HSE06 hybrid DFT gives KFr2IBr2 [C2/m] (remark: doubtful: it includes the strain energy of another functional's geometry) an energy of mixing from Fr2KI3 and Fr2KBr3 in the P-3m1 structure of 5.809 meV/atom.